## Zn2MgO3 (Cm, monoclinic), +1% equibiaxial strain in (010)
rigid-ion Morse (force field) results
volume: 11.9 Å³/atom